| Crystal | System | Theory | Remark | Quadrupole coupling C_Q of ¹⁷O [MHz] |
|---|---|---|---|---|
| underdense amorphous InGaZnO₄ of density 5.53 g/cm³ | O atom (bonded to 1 In, 1 Ga and 1 Zn; to 2 In, 1 Ga and 1 Zn without the defect; 2.94 Å from the defect) at an O vacancy holding two H (charge +2; as one H on metal and a hydroxyl; the missing O was bonded to 1 In and 2 Ga; nearest metals Ga at 1.7 Å, In at 2.2 Å, Ga at 2.5 Å, Zn at 3.0 Å and Ga at 3.5 Å) | LAK on r2SCAN geometries | such values missed their lab check; a learned potential made the glass | 3.79 |